Computed values

crystal, space group, case, theory, remark, result, observed
Ba2P, R-3m, "(10-11) surface, 3.9 Å film", WC, doubtful: it includes the strain energy of another functional's geometry, surface energy 0.42 J/m², -
willemite-II Si3N4, -, "H_i^{×} center, 28-atom supercell", DFT (PBE), -, calculated widest gap near the Fermi level 3.995 eV; calculated gap between filled and empty levels 0.000 eV, undoped Si3N4 (amorphous): band gap 5.0 eV (298 K)
trigonal TiMoN2(10-10), P-3m1, 9.8 Å thick, DFT-LDA, -, density of states within about 0.2 eV of the Fermi level 0.438 states/eV per atom, -
L12 TiPd3(111), Pm-3m, 6.7 Å thick, WC, doubtful: it includes the strain energy of another functional's geometry, surface energy 1.93 J/m², -
rhombohedral Ni3C(10-10), -, 6.5 Å thick, DFT (PBEsol), -, mean distance to the nearest neighbour 1.816 Å; distance between the film's outermost nuclei 5.191 Å; shortest distance between two atoms 1.759 Å, -
NiSi2, Fm-3m, "(111) surface, 6.2 Å film", DFT (PBEsol), -, surface energy 1.26 J/m², -
InGaP2, Pmn21, "(100) surface, 10.0 Å film", r2SCAN+D3(BJ), -, ionization energy 5.50 eV, -
monoclinic SnSi3O8, C2, -, DFT (PBEsol), -, mean distance from Si to its 4 nearest neighbours 1.624 Å, -
2H-SiGe, -, -, MACE-MPA-0 (machine-learned potential), -, volume 21.9 Å³ per atom, -
hexagonal TiPdGe(10-10), P-62m, 13.2 Å thick, r2SCAN meta-GGA, -, mean distance to the nearest neighbour 2.547 Å; distance between the film's outermost nuclei 11.85 Å; shortest distance between two atoms 2.442 Å, -
La2SSe2, P-6m2, "neutral S-on-Se antisite, 35-atom cell, from the pure elements", DFT (PBE), -, formation energy -0.15 eV, -
2H-AlP(11-20), -, 3.9 Å thick, DFT (PBEsol), -, calculated smallest direct gap 2.329 eV, "bulk AlP (F-43m): smallest direct gap 3.6 eV (298 K, at zone centre)"